Relaxed structures from a DFT study of these cases:
- S on Si's site with added H near the interface of pseudomorphic Si0.75Ge0.25 on Si(001)
- S on Si's site near the interface of pseudomorphic Si0.75Ge0.25 on Si(001)

They can include metastable forms and reference structures, such as a clean host or a free molecule. Learned potentials proposed many of the starting structures, and made any amorphous part.

A periodic cell (Ge30HSSi209, charge -1), relaxed in HSE06:
241
Lattice="12.174 0 0 0 12.174 0 0 0 32.9198" pbc="T T T"
Si 7.916 0.602 0.686
Si 11.563 1.86 0.694
Si 3.038 3.035 0.712
Si 6.68 4.292 0.69
Ge 10.344 5.479 0.716
Si 1.831 6.688 0.711
Si 5.471 7.932 0.708
Ge 9.122 9.139 0.713
Ge 0.632 10.31 0.69
Si 4.271 11.569 0.716
Ge 0.014 0.028 2.087
Si 3.66 1.218 2.08
Ge 7.311 2.446 2.082
Si 10.969 3.635 2.107
Si 2.405 4.851 2.06
Si 6.107 6.113 2.054
Si 9.752 7.313 2.122
Si 1.231 8.48 2.11
Si 4.857 9.742 2.088
Si 8.47 10.982 2.087
Ge 4.249 5.496 3.437
Si 7.912 6.71 3.436
Si 1.868 0.61 3.466
Si 5.47 1.795 3.46
Si 9.165 3.028 3.478
Si 0.604 4.275 3.459
Si 11.583 7.892 3.477
Si 3.041 9.135 3.466
Si 6.671 10.352 3.461
Ge 10.306 11.568 3.497
Si 6.09 0 4.837
Si 3.609 7.316 4.838
Si 7.295 8.513 4.786
Si 10.974 9.705 4.827
Si 2.469 10.972 4.822
Si 9.721 1.242 4.895
Ge 1.21 2.432 4.868
Ge 4.869 3.623 4.876
Ge 8.534 4.877 4.854
Si 0.005 6.074 4.857
Si 7.889 0.636 6.22
Si 1.823 6.676 6.224
Ge 5.48 7.874 6.202
Ge 9.137 9.071 6.2
Ge 0.623 10.362 6.221
Si 4.264 11.612 6.197
Si 11.536 1.819 6.271
Si 3.031 3.043 6.285
Si 6.709 4.246 6.263
Si 10.386 5.458 6.253
Si 0.002 0.02 7.642
Si 3.658 1.217 7.616
Si 7.306 2.432 7.617
Si 10.962 3.642 7.637
Si 2.429 4.87 7.622
Si 6.079 6.042 7.625
Si 9.722 7.238 7.619
Si 1.208 8.49 7.58
Ge 4.881 9.777 7.594
Ge 8.541 10.968 7.61
Si 1.838 0.619 8.985
Si 5.479 1.845 8.974
Si 9.13 3.016 8.99
Si 0.617 4.255 8.998
Si 4.261 5.431 8.987
Si 7.904 6.635 8.972
Ge 11.556 7.904 9.002
Ge 3.006 9.134 8.998
Si 6.711 10.341 8.994
Si 10.379 11.563 9.02
Si 8.491 4.826 10.344
Ge 6.113 0.012 10.365
Si 9.732 1.197 10.362
Si 1.259 2.439 10.352
Si 4.867 3.63 10.378
Si 0.029 6.062 10.383
Ge 3.659 7.256 10.406
Ge 7.314 8.49 10.374
Si 10.953 9.751 10.411
Si 2.376 10.976 10.374
Ge 11.596 1.776 11.735
Si 6.697 4.236 11.739
Ge 10.321 5.493 11.73
Si 7.949 0.602 11.773
Si 3.049 3.033 11.757
Si 1.811 6.656 11.791
Si 5.499 7.859 11.793
Si 9.138 9.146 11.776
Si 0.609 10.326 11.767
Ge 4.222 11.565 11.762
Si 7.314 2.421 13.103
Si 2.456 4.844 13.138
Si 6.113 6.042 13.139
Si 9.697 7.322 13.136
Si 1.244 8.509 13.119
Si 8.525 10.953 13.147
Si 3.604 1.22 13.155
Ge 10.958 3.635 13.162
Ge 4.881 9.699 13.186
Si 0.011 12.116 13.157
Si 1.822 0.539 14.525
Ge 5.478 1.807 14.525
Si 9.086 3.029 14.501
Si 0.656 4.228 14.505
Si 4.289 5.444 14.497
Si 7.911 6.686 14.525
Ge 11.557 7.926 14.504
Si 10.35 11.542 14.505
Si 3.02 9.085 14.553
Si 6.739 10.336 14.556
Ge 9.713 1.199 15.906
Ge 1.23 2.394 15.918
Si 4.879 3.663 15.919
Si 8.494 4.835 15.86
Ge 0.03 6.042 15.911
Si 3.709 7.263 15.865
Si 7.33 8.505 15.919
Si 10.941 9.761 15.91
Si 2.418 10.902 15.927
Si 6.08 12.128 15.927
Si 10.309 5.385 17.219
Si 1.928 6.639 17.233
Si 7.875 0.581 17.305
Si 11.555 1.802 17.313
Si 3.083 3.029 17.294
Si 6.705 4.262 17.275
Si 5.494 7.904 17.27
Si 9.147 9.145 17.287
Si 0.57 10.329 17.301
Si 4.243 11.532 17.277
Si 9.689 7.218 18.507
Si 1.302 8.459 18.532
Si 3.664 1.192 18.643
Si 7.298 2.434 18.644
Si 6.131 6.098 18.643
Si 4.829 9.709 18.645
Si 10.952 3.633 18.653
Si 2.469 4.847 18.654
Si 8.503 10.949 18.673
Si 12.159 12.156 18.673
S 11.799 7.2 19.463
Si 1.84 0.574 20.003
Si 5.478 1.824 20.013
Si 9.109 3.077 20.012
Si 0.647 4.174 19.997
Si 4.292 5.479 20.011
Si 7.953 6.732 20.023
Si 3 9.102 20.034
Si 6.664 10.34 20.015
Si 10.301 11.648 20.032
H 11.268 8.853 20.705
Si 6.083 0.003 21.375
Si 9.71 1.283 21.39
Si 1.235 2.383 21.373
Si 4.876 3.652 21.374
Si 8.511 4.895 21.373
Si 0.072 5.947 21.392
Si 3.666 7.295 21.377
Si 7.312 8.547 21.388
Si 2.424 10.944 21.388
Si 10.875 9.985 21.557
Si 7.898 0.629 22.744
Si 11.563 1.853 22.736
Si 3.041 3.056 22.727
Si 6.694 4.275 22.736
Si 10.342 5.525 22.708
Si 1.829 6.732 22.725
Si 5.484 7.922 22.738
Si 4.254 11.575 22.733
Si 9.078 9.191 22.804
Si 0.616 10.43 22.806
Si 0.004 0.068 24.148
Si 3.65 1.237 24.096
Si 7.3 2.456 24.102
Si 10.96 3.697 24.074
Si 2.423 4.889 24.08
Si 6.086 6.099 24.098
Si 9.735 7.339 24.092
Si 1.203 8.552 24.096
Si 4.865 9.753 24.095
Si 8.483 11.004 24.149
Si 9.134 3.068 25.45
Si 0.606 4.289 25.45
Si 1.837 0.656 25.486
Si 5.474 1.843 25.46
Si 4.254 5.49 25.451
Si 7.915 6.706 25.454
Si 11.56 7.932 25.46
Si 3.038 9.145 25.451
Si 6.667 10.372 25.486
Si 10.341 11.594 25.478
Si 6.068 0.023 26.834
Si 9.736 1.248 26.828
Si 1.221 2.478 26.832
Si 4.866 3.669 26.815
Si 8.518 4.881 26.817
Si 12.171 6.106 26.819
Si 3.649 7.318 26.808
Si 7.305 8.533 26.815
Si 10.953 9.757 26.821
Si 2.432 10.975 26.814
Si 7.907 0.625 28.177
Si 11.568 1.851 28.183
Si 3.048 3.072 28.186
Si 6.692 4.268 28.174
Si 10.344 5.487 28.175
Si 1.827 6.714 28.172
Si 5.477 7.918 28.166
Si 9.127 9.145 28.177
Si 0.61 10.364 28.174
Si 4.247 11.582 28.187
Si 0.004 0.017 29.531
Si 3.645 1.238 29.544
Si 7.297 2.445 29.541
Si 10.955 3.67 29.547
Si 2.438 4.894 29.54
Si 6.077 6.093 29.532
Si 9.732 7.312 29.53
Si 1.221 8.538 29.533
Si 4.871 9.744 29.527
Si 8.518 10.973 29.536
Si 1.824 0.621 30.901
Si 5.473 1.837 30.907
Si 9.124 3.049 30.899
Si 0.617 4.277 30.898
Si 4.258 5.493 30.907
Si 7.901 6.704 30.886
Si 11.564 7.917 30.879
Si 3.055 9.133 30.893
Si 6.69 10.358 30.892
Si 10.351 11.583 30.887
Si 8.493 4.874 32.24
Si 0.02 6.107 32.249
Si 7.273 8.521 32.242
Si 10.953 9.743 32.219
Si 2.475 10.968 32.241
Si 6.085 0.004 32.26
Si 9.743 1.226 32.261
Si 1.218 2.447 32.259
Si 4.855 3.661 32.267
Si 3.65 7.314 32.272
